Calculated properties

| formula | system | theory | remark | result |
|---|---|---|---|---|
| non-crystalline In–Ga–Zn oxide with [In]:[Ga]:[Zn] = 2:1:1 | O atom (of those within 4 Å) whose 1s level changes most at an O vacancy holding one H (charge -1; with two electrons trapped on metals) | r2SCAN ΔSCF | not checked against measurements; a learned potential made the glass; most sites may ionize in a larger cell; some sites aren't minima in HSE06; some sites include a lasting rearrangement of the glass; most sites are probably less stable than at charge +1 | O 1s ΔBE spread (1σ over 34 sites) 0.45 eV |
| non-crystalline In–Ga–Zn oxide with [In]:[Ga]:[Zn] = 10:1:1 | hydroxyl's O at an O vacancy holding two H (charge +2) | LAK ΔSCF on r2SCAN geometries | a learned potential made the glass; some sites include a lasting rearrangement of the glass | O 1s ΔBE spread (1σ over 7 sites) 0.28 eV |
| amorphous In-Zn oxide (In:Zn = 2:1) | hydroxyl's O at interstitial H (charge +1) | r2SCAN ΔSCF | a learned potential made the glass; some sites aren't minima in HSE06; some sites include a lasting rearrangement of the glass | O 1s ΔBE spread (1σ over 32 sites) 0.33 eV |
| a-InGaO (In:Ga = 2:1) | O atom (of those within 4 Å) whose 1s level changes most at an O vacancy holding one H (charge +1) | HSE06 ΔSCF on r2SCAN geometries | not checked against measurements; a learned potential made the glass; some sites aren't minima in HSE06; some sites include a lasting rearrangement of the glass | O 1s ΔBE spread (1σ over 24 sites) 0.39 eV |
| non-crystalline In–Ga–Zn oxide with [In]:[Ga]:[Zn] = 5:1:6 | O atom (of those within 4 Å) whose 1s level changes most at interstitial H (charge -1) | HSE06 ΔSCF on r2SCAN geometries | not checked against measurements; a learned potential made the glass; some sites include a lasting rearrangement of the glass; most sites probably have a lower form | O 1s ΔBE spread (1σ over 28 sites) 0.50 eV |
| non-crystalline In–Ga–Zn oxide with [In]:[Ga]:[Zn] = 1:2:1 | O atom (of those within 4 Å) whose 1s level changes most at an O vacancy holding one H (charge -1; with two electrons trapped on metals) | r2SCAN ΔSCF | not checked against measurements; a learned potential made the glass; some sites may ionize in a larger cell; some sites aren't minima in HSE06; some sites include a lasting rearrangement of the glass; most sites are probably less stable than at charge +1 | O 1s ΔBE spread (1σ over 28 sites) 0.42 eV |
| non-crystalline In–Ga–Zn oxide with [In]:[Ga]:[Zn] = 2:1:3 | O atom (of those within 4 Å) whose 1s level changes most at an O vacancy (charge +2) | LAK ΔSCF on r2SCAN geometries | not checked against measurements; a learned potential made the glass; some sites include a lasting rearrangement of the glass | O 1s ΔBE spread (1σ over 30 sites) 0.43 eV |